Computed values

## C1 (CaF2-type) CoSi2 with S substituted on Co sites at the Σ11 (113)[1-10] symmetric tilt grain boundary, Co-site substitution, d = 3.6 Å from the GB plane, GB area per solute 0.94 nm²
r2SCAN meta-GGA results
remark: not checked against measurements
segregation energy relative to a substitutional site in bulk CoSi2 (negative = favorable segregation): 0.56 eV